* SnS, doped with 10^20.02 cm⁻³ Na, grown at 600 °C with anion share 0.9: r2SCAN (remark: in holes, at the solubility limit) log10 of the doping limit per cm³ 20.63
* CeRhAs(111) (space group Pnma): r2SCAN+rVV10 surface energy 1.49 J/m2
* LiLa₂FeO₆ (space group C2/m): r2SCAN+U density 6.43 g/cm³
* 10^15 cm⁻³ Zn-doped CuI from growth at 250 °C and anion share 1: HSE (33% exact exchange) defect energies in mass action log10 of the holes per cm³ 20.69
* WSe2: monolayer WSe2 with 2 O added and 1 Se removed, structure e770d3: PBEsol energy from the start -0.19 eV
* CsCaAs(011) (space group Pnma): r2SCAN+rVV10 surface energy 0.46 J/m2
* BaPd₂Ge(001) (space group Pmmn): r²SCAN work function 1.65 eV
* GdSBr (space group R3̄m): r2SCAN+rVV10 density 5.23 g/cm³, energy above competing phases 60 meV/atom, cohesive energy 5.17 eV/atom; vs experiment: GdSBr (monoclinic, P21/c): density = 5.62 g/cm³ (X-ray density)